Simulation summary

optB86b-vdW on r2SCAN geometries predicts that W dissolved in tetragonal niobium trialuminide (space group I4/mmm, tetragonal) (element-rich limits at μ_i = μ_i(pure element) or where a vacancy formation energy reaches zero, other compounds neglected) (remark: the same calculation in r2SCAN missed its lab check; this route is in doubt) has an equilibrium E_a for Al-vacancy-assisted diffusion from the ground-state site, Nb-rich of 2.84 eV and an activation energy for Al-vacancy-mediated diffusion at equilibrium under Al-rich conditions, referenced to the most stable site of 5.64 eV.

RPBE on r2SCAN geometries predicts that Mg dissolved in cubic purple gold (space group Fm-3m, cubic) (element-rich limits at μ_i = μ_i(pure element) or where a vacancy formation energy reaches zero, other compounds neglected) (remark: the same calculation in r2SCAN missed its lab check) has an equilibrium E_a for Al-vacancy-assisted diffusion from the ground-state site, Au-rich of 1.74 eV and an activation energy for Al-vacancy-mediated diffusion at equilibrium under Al-rich conditions, referenced to the most stable site of 2.37 eV.